DFT results

Measurements on SnZrTe (P4/nmm) find a density of 7.826 g/cm³ (tetragonal, calculated from X-ray cell).
Task: estimate the r2SCAN result for SnZrTe (P4/nmm, #129).
Answer: crystallographic density Dx 7.60 g cm⁻³, signed distance to the hull of all other phases (positive above) -31 meV per atom, cohesion energy 4.50 eV atom⁻¹ and density of states at the Fermi energy 0.22 per eV per atom

Q: What does r2SCAN give for KSr7V4O16TeBr (P1)?
A: The crystallographic density Dx is 3.97 g cm⁻³, the signed distance to the hull of all other phases (positive above) is 66 meV per atom and the cohesion energy is 5.62 eV atom⁻¹.